DFT results

Rh(CO) adsorbed on Si-terminated RhSi(011) (MnP type, axes b < a < c) carrying 15.2 preadsorbed Si per nm², surface cell area 1.58 nm² by rev-vdW-DF2 → net charge of the adsorbed species by Bader analysis -0.92 e, ΔΦ_ads 0.17 eV, highest-frequency harmonic mode of the adsorbate 1993 cm^-1
gallium zinc oxide (amorphous, 2 Ga per 1 Zn), O atom (bonded to 2 Ga and 1 Zn at 1.83 to 1.94 Å) (the lower in coupling of 2 such), pristine structure from quench run 4 by HSE06 on r2SCAN geometries (remark: such values missed their lab check; a learned potential made the glass) → ¹⁷O NMR quadrupolar coupling parameter C_Q 5.06 MHz